Simulation summary

Crystal & Case & Theory & Remark & Initial-state oxygen 1s core-electron binding energy minus its mean value in the film without defects [eV] & Defect-induced initial-state shift in the O 1s binding energy of the same atom [eV] \\
\hline
amorphous In-Ga oxide (In:Ga = 3:1) & O atom (bonded to 4 In; 2.56 Å from the defect) at an O vacancy holding two H (charge 0; as two H on metals; the missing O was bonded to 4 In; nearest metals In at 2.2 Å, In at 2.2 Å, In at 2.2 Å, In at 2.4 Å and In at 3.7 Å) & r2SCAN & not checked against measurements; a learned potential made the glass; with the core hole its sign may differ & -0.12 & -0.04 \\
amorphous indium gallium zinc oxide with an atomic ratio of In:Ga:Zn = 5:1:3 & O atom (bonded to 1 In and 3 Zn; 3.59 Å from the defect) at an O vacancy with one H 3.7 Å away (charge +1; as H on metal; the missing O was bonded to 3 In and 1 Zn; the metals nearest to the vacant site are Zn at 1.6 Å, In at 2.1 Å, In at 2.6 Å, Zn at 3.0 Å and In at 3.0 Å) & r2SCAN & not checked against measurements; a learned potential made the glass; without the cell's charged background, about 0.2 eV higher per unit of positive charge; with the core hole its sign may differ & -0.12 & -0.35 \\
amorphous gallium zinc oxide with an atomic Ga:Zn ratio of 1:1 & O atom (bonded to 2 Ga and 1 Zn; 1.84 Å from the defect) at an O vacancy (charge +2; the missing O was bonded to 3 Ga; nearest metals Ga at 1.8 Å, Ga at 1.8 Å, Ga at 2.3 Å, Zn at 3.3 Å and Zn at 3.4 Å) & r2SCAN & not checked against measurements; a learned potential made the glass; includes a lasting rearrangement of the glass; without the cell's charged background, about 0.2 eV higher per unit of positive charge; with the core hole its sign may differ & 0.28 & 0.38 \\
amorphous indium gallium zinc oxide with an atomic ratio of In:Ga:Zn = 2:1:2 & O atom (bonded to 3 In and 1 Zn; 2.87 Å from the defect) at interstitial H (charge -1; as a hydroxyl; nearest metals Zn at 2.5 Å, In at 2.8 Å, In at 3.0 Å, In at 3.1 Å and Zn at 3.2 Å) & r2SCAN & not checked against measurements; a learned potential made the glass; metals trap two of the electrons, and in HSE06 such forms are almost never as stable as charge +1; without the cell's charged background, about 0.2 eV higher per unit of positive charge; with the core hole its sign may differ & 0.20 & -0.23 \\
amorphous indium gallium zinc oxide with an atomic ratio of In:Ga:Zn = 5:1:6 & O atom (bonded to 3 In and 1 Zn; 3.19 Å from the defect) at an O vacancy (charge 0; the missing O was bonded to 2 In and 2 Zn; nearest metals In at 1.8 Å, In at 1.9 Å, Zn at 2.0 Å, Zn at 2.6 Å and Ga at 3.7 Å) & r2SCAN & not checked against measurements; a learned potential made the glass; with the core hole its sign may differ & 0.21 & -0.16 \\
amorphous indium zinc oxide with an atomic In:Zn ratio of 1:1 & O atom (bonded to 1 In and 3 Zn; 3.75 Å from the defect) at an O vacancy holding one H (charge +1; as H on metal; the missing O was bonded to 1 In and 3 Zn; nearest metals Zn at 2.0 Å, In at 2.2 Å, Zn at 2.3 Å, In at 3.0 Å and Zn at 3.1 Å) & r2SCAN & not checked against measurements; a learned potential made the glass; includes a lasting rearrangement of the glass; without the cell's charged background, about 0.2 eV higher per unit of positive charge; with the core hole its sign may differ & 0.35 & -0.15 \\
a-Ga₂O₃ & O atom (bonded to 3 Ga; to 4 Ga without the defect; 1.72 Å from the defect) at an O vacancy holding one H (charge +1; as H on metal; the missing O was bonded to 3 Ga; nearest metals Ga at 1.8 Å, Ga at 2.1 Å, Ga at 2.4 Å, Ga at 3.2 Å and Ga at 3.5 Å) & r2SCAN & not checked against measurements; a learned potential made the glass; without the cell's charged background, about 0.2 eV higher per unit of positive charge; with the core hole its sign may differ & 0.50 & 0.29 \\
amorphous indium gallium zinc oxide with an atomic ratio of In:Ga:Zn = 1:4:1 & O atom (of a hydroxyl; neighbours Zn at 1.99 Å (which has 4 O), Ga at 2.04 Å (5 O), Zn at 2.17 Å (4 O); H at 0.983 Å; 0.98 Å from the defect) at an O vacancy holding two H (charge +2; as one H on metal and a hydroxyl; the missing O was bonded to 1 In, 1 Ga and 1 Zn; nearest metals Ga at 2.1 Å, Zn at 2.2 Å, In at 2.7 Å, Ga at 2.8 Å and Zn at 3.1 Å) & r2SCAN & not checked against measurements; a learned potential made the glass; without the cell's charged background, about 0.2 eV higher per unit of positive charge; with the core hole its sign may differ & 1.33 & 1.70 \\